Simulation summary

Formula; System; Method; Remark; Log10 of the uptake rate on W(110) over that on Si3N4 (150 °C); Log10 of the uptake rate on W(110) over that on Si3N4 (250 °C); Log10 of the uptake rate on W(110) over that on Si3N4 (350 °C)
bare W(110) vs. amorphous Si₃N₄, NH₂ and NH densities 4.3 and 4.3 nm⁻²; "initial uptake of Mo(CO)6 after the inhibitor acetic acid (100 Pa; a layer with a one-molecule gap in each cell wherever it stays), precursor at 10 Pa"; transition-state theory on r2SCAN+rVV10 (no better than guessing on published processes); "this method missed its lab check on sticking probabilities; first steps on ideal surfaces, not a film's selectivity; one patch of a glass that a learned potential made; the slab has a lower form; this approach missed its lab check on selectivity; uptake on W(110) may be too low"; -15.2; -12.9; -11.2